Calculated properties

| Formula | Symmetry | Method | Result |
|---|---|---|---|
| tetragonal La2Ir4AlSn3 | P-4m2 | DFT-r2SCAN | nearest-neighbour bond length d(Ir–Al) 2.61 Å; nearest-neighbour bond length d(Ir–Sn) 2.61 Å; nearest-neighbour bond length d(La–Ir) 3.38 Å |
| monoclinic Au4GaGe | P2/m | DFT-r2SCAN | Au 5d projected DOS at the Fermi level (states/eV per Au atom) 0.090; Ga 4s projected DOS at the Fermi level (states/eV per Ga atom) 0.14; Ga 4p projected DOS at the Fermi level (states/eV per Ga atom) 0.32; Ge 4s projected DOS at the Fermi level (states/eV per Ge atom) 0.062; Ge 4p projected DOS at the Fermi level (states/eV per Ge atom) 0.42 |